Calculated properties

V₅Cr₄Zn (110) surface (space group P4/mmm), 4.1 Å film
functional: HISS
electronic DOS in a window of about ±0.2 eV centered on the Fermi energy: 0.762 states/eV per atom

LuVO3 (space group Pnma)
functional: OFR2
magnetic moment: 0.40 Bohr magnetons per atom

InMnF₃ (100) surface (space group Ama2), 6.1 Å film
functional: HSEsol
remark: not the ground state; doubtful: it includes the strain energy of another functional's geometry
surface energy: 0.21 J/m²

Mg₅Sn₂ (110) surface (space group Ibam), 13.1 Å film
functional: BLYP
remark: doubtful: it includes the strain energy of another functional's geometry
surface energy: 0.18 J/m²